DFT results

Task: estimate the RPBE ΔSCF on r2SCAN+rVV10 geometries result for an F atom (in F3S; bonded to S; F-S 1.73 Å) of reacted SF6 (split into F3S (on Si) and 3 × F (on Ti)) on bare C54-phase TiSi2(001) (coverage = 0.64/nm2) (remark: its lab check passed, but had no case like this; the thin slab distorts; the surface is metastable, as it has a lower form; other products may be lower; a charge-transfer final state, so the main line may lie higher).
Answer: F 1s core-level binding energy relative to EF (calibrated against one experimental peak) 683.59 eV